DFT results

## hydroxylated hexagonal La2O3(0001), with 10.0 OH per nm², surface O atom (bonded to 3 La, and to Al of the adsorbate; 0.4 Å below the adsorbate-free surface's top heavy atom) beside the adsorbed product of the step O-H* + O-AlMe2* → (O)2AlMe* + CH4 (earlier: AlMe3 monomer binds at O-H and loses Me as CH4), coverage 0.83 per nm²
r²SCAN+rVV10 results
remark: one of several forms of this termination; the surface is metastable, as it has a lower form; the product may have lower forms
minimum O–La bond length: 2.45 Å
longest O-La bond distance: 2.70 Å
r(O_surf–Al_ads): 1.79 Å